Calculated properties

Al4SnS4 (space group #205); r2SCAN, of the electrons alone, at long wavelengths; refractive index 2.511; birefringence 0.000
LiBeN (space group #129); r2SCAN, of the electrons alone, at long wavelengths; refractive index 2.030
NaLiTeO4 (space group Pmc21); r2SCAN, of the electrons alone, at long wavelengths; refractive index 1.759; birefringence 0.252
LiNbWO6 (space group P-421m); r2SCAN, of the electrons alone, at long wavelengths; refractive index 2.230; birefringence 0.262